First-principles data

## WS2 monolayer, one impact of a neutral 5 eV H atom, incident along the normal, on a line that passes 0.49 Å from S at the top and 1.42 Å from W 1.6 Å below the top, slab at 0 K, at the moment of the greatest force on the projectile
DFT (r2SCAN) results
remark: not checked against measurements; one trajectory, not a mean
relative potential energy (reference: substrate at rest, projectile far from the surface): 3.53 eV